## Ba7W4O19 in C2/m
an optimally tuned hybrid with spin-orbit coupling results
computed band gap: 4.85 eV

## SrReN3 in Pbcm
G0W0 with spin-orbit coupling results
computed band gap: 2.50 eV